AlAs₂In₂Sb [P3m1]; DFT-LDA; lowest optical phonon at the zone centre (negative if imaginary) 34.55 cm⁻¹
V₃Sb₇ (vanadium antimonide) [Im3̄m]; SevenNet-0 (machine-learned potential); lowest optical phonon at the zone centre (negative if imaginary) 36.80 cm⁻¹
As₂GaIn₂P [Imm2]; MACE-MPA-0 (machine-learned potential); lowest optical phonon at the zone centre (negative if imaginary) 57.28 cm⁻¹
NaSb (sodium antimonide) [P4/mmm]; DFT (PBE); lowest optical phonon at the zone centre (negative if imaginary) 120.3 cm⁻¹
Mn-Fe compound MnFe [P4/mmm]; CHGNet 0.3.0 (machine-learned potential); lowest optical phonon at the zone centre (negative if imaginary) 138.5 cm⁻¹
HfO₄Si [Cmmm], on the lattice of HfGeO4; DFT-LDA; lowest optical phonon at the zone centre (negative if imaginary) 158.7 cm⁻¹; mean electronic relative permittivity 4.408; long-wavelength refractive index (mean over directions) 2.100; vs lab value: unstrained HfO4Si (phase not stated): electronic permittivity 3.8
ordered Sc₀.₅Ga₀.₅N [R3̄m], +1% biaxial strain in the (0001) plane; DFT (PBE); lowest optical phonon at the zone centre (negative if imaginary) 120.6 cm⁻¹; mean electronic relative permittivity 9.199
C₂Ge₂Si₃Zr [Pm]; SevenNet-l3i5 (machine-learned potential); lowest optical phonon at the zone centre (negative if imaginary) 62.34 cm⁻¹
ordered Sn₀.₅Si₀.₅O₂ [Cmmm], +2.4% biaxial strain in the (001) plane, other dimensions held; DFT (PBEsol); lowest optical phonon at the zone centre (negative if imaginary) 158.4 cm⁻¹
BiPb₂NbO₆ (bismuth lead niobium oxide) [P4/mmm]; MACE-MPA-0 (machine-learned potential); lowest optical phonon at the zone centre (negative if imaginary) -265.5 cm⁻¹
ordered GaTe₀.₅Se₀.₅ [P3m1], -0.8% biaxial strain in the (0001) plane; PBE+D3(BJ); lowest optical phonon at the zone centre (negative if imaginary) 20.61 cm⁻¹
ordered AlP₀.₅As₀.₅ [Cm]; DFT (PBE); lowest optical phonon at the zone centre (negative if imaginary) 80.69 cm⁻¹
Li₂Na₂SeTe [R3m]; DFT-LDA; lowest optical phonon at the zone centre (negative if imaginary) 58.58 cm⁻¹
Ti-Mo-Pt compound TiMoPt₄ [F4̄3m]; PET-OMat-S (machine-learned potential); lowest optical phonon at the zone centre (negative if imaginary) -85.03 cm⁻¹
HgIPSr [Pmm2]; DFT (PBE); lowest optical phonon at the zone centre (negative if imaginary) 37.76 cm⁻¹
CdI2-type I₂Mg [P3̄m1], +1.6% biaxial strain in the (0001) plane, other dimensions held; rVV10; lowest optical phonon at the zone centre (negative if imaginary) 60.59 cm⁻¹
MnLaYO₄ (manganese lanthanum yttrium oxide) [I4mm]; SevenNet-0 (machine-learned potential) (remark: doubtful: it relaxed to a cell whose proportions differ from the given one's by over 8%); lowest optical phonon at the zone centre (negative if imaginary) -151.6 cm⁻¹
O₄SiZr [I4̄m2], -1.2% biaxial strain in the (001) plane; DFT (PBE); lowest optical phonon at the zone centre (negative if imaginary) 165.7 cm⁻¹
CsCl-type RuSi, -2% uniaxial strain along [110]; DFT (PBE); lowest optical phonon at the zone centre (negative if imaginary) 185.1 cm⁻¹
LaLuO₃ (lanthanum lutetium oxide) [P3m1], +4.5% shear strain between [0001] and [1-100]; DFT (PBE); lowest optical phonon at the zone centre (negative if imaginary) 91.00 cm⁻¹; mean electronic relative permittivity 4.497
CdHgZnTe3 [P3m1], -1.2% biaxial strain in the (0001) plane; PET-MAD-S 1.6 (machine-learned potential); lowest optical phonon at the zone centre (negative if imaginary) 24.36 cm⁻¹
antiperovskite Ca3SnO [Pm-3m], +2.25% shear strain between [001] and [110]; SevenNet-l3i5 (machine-learned potential); lowest optical phonon at the zone centre (negative if imaginary) 101.0 cm⁻¹
2H-LiNbS₂, -1.2% uniaxial strain along [11-20]; DFT (PBEsol); lowest optical phonon at the zone centre (negative if imaginary) 61.47 cm⁻¹
1T-SSeSn, +0.75% biaxial strain in the (0001) plane; PBE+D3(BJ); lowest optical phonon at the zone centre (negative if imaginary) 142.1 cm⁻¹